Calculated properties

With PET-MAD-S 1.6+D3(BJ) (machine-learned potential), we obtain for a freestanding sheet of ordered Sn0.5Ge0.5SSe (Pm, #6) (layer count 1) an energy of formation of -0.28 eV per atom.
With vdW-DF-C09, we obtain for ordered InP0.375As0.25Sb0.375 (Pm, #6) (remark: doubtful: it includes the strain energy of another functional's geometry) an energy of formation of -0.10 eV per atom.
With optB88-vdW, we obtain for a freestanding sheet of 1T-hafnium disulfide (layer count 1) (remark: doubtful: it includes the strain energy of another functional's geometry) an energy of formation of -1.79 eV per atom.
Calculations on Sb2SSeTe (Pm, #6) with PBEsol+D3(BJ) (remark: doubtful: it includes the strain energy of another functional's geometry) yield an energy of formation of -0.24 eV per atom.